{"formula": "an O vacancy with added 2 H near the interface of amorphous Al2O3 on amorphous InGaZnO4", "case": "1.4 Å into the amorphous Al2O3 from interface 2", "xc": "HSE06 hybrid DFT", "remark": "one site in one model; a nearby site is lower; a lower state of another sort isn't counted; a lower structure may be missing; not checked against measurements", "E_b (positive = bound) vs. 2 isolated interstitial H atoms 5.2 Å into a-Al₂O₃, E_F at the CBM of a-InGaZnO₄ [eV]": 0.08}